When ordered PdBr₀.₅Cl₁.₅ (P1) (temperature: 300, bands: hse06, carriers: holes, doping: 19) is calculated with derived from HSE06 and from r2SCAN's bands fitted to HSE06's (with spin-orbit coupling), the computed energy gap including spin-orbit interaction is 1.86 eV.